Calculated properties

Task: estimate the DFT-HSE06 result for a (11-20)-oriented LaNiSb surface in P63/mmc (slab thickness = 4.4 Å) (remark: doubtful: this k-mesh is coarse for a metal).
Answer: electron affinity 3.4 eV

Task: estimate the DFT-r2SCAN result for a (001)-oriented BiInS3 surface in Pnma (slab thickness = 13.0 Å).
Answer: electron affinity 4.2 eV

Task: estimate the DFT-PBEsol result for a (0001) film of Ge3N4 (approximately 8 Å thick).
Answer: electron affinity 5.3 eV

Q: What does rev-vdW-DF2 give for a sheet of PH4Br in P4/nmm (number of layers: 3)?
A: The electron affinity is 3.9 eV.